Computed values

compound  symmetry  system  theory  remark  E<sub>vac</sub> − E<sub>VBM</sub> [eV]
orthorhombic Mo1 Te4 W1  Pmmn  2D slab, 1 layer  rev-vdW-DF2  -  5.00
rhombohedral Al1 As1 B1 N1(11-20) surface  R3m  6.5 Å film  PBEsol  -  4.97
BiSc3Se2S4  -  sheet  PBE  doubtful  6.66
Sc2InN3  C2/m  (100) surface, 20.4 Å film  PBEsol  -  4.14
orthorhombic Al2 As5 Ga3(100) surface  Imm2  6.1 Å film  LDA  -  5.28
Sr2TiSnO6  I4/m  (100) surface, 8.4 Å film  PBEsol  -  6.24
trigonal Al1 N2 Y1(11-20) surface  P3m1  6.9 Å film  PBEsol  -  3.96
Al1 P1  -  (110)-oriented film, about 10 Å thick, with As for the outermost P  r2SCAN  -  5.76
monoclinic Ge2 O6 Ti1(001) surface  C2  5.8 Å film  PBEsol  -  7.19
Cs2NaBr3  P-3m1  (11-20) surface, 4.7 Å film  PBE  -  5.62
tetragonal O2 Pt1 Zn1  P4/nmm  2D slab, 3 layers  rev-vdW-DF2  -  5.92
rhombohedral Ge1 Sb2 Se4  R3m  2D slab, 1 layer  r2SCAN+rVV10  doubtful  4.98
monoclinic Cr1 P1 S4  C2/m  2D slab, 2 layers  LDA  -  5.62
MgZnTe2  R3m  (11-20) surface, 4.4 Å film  HSEsol  -  6.24
Si(110) surface  -  7.7 Å film, hydrogen-capped  LDA  -  4.85
trigonal As1 Ga3 P2(11-20) surface  P3m1  7.8 Å film  PBEsol  -  5.21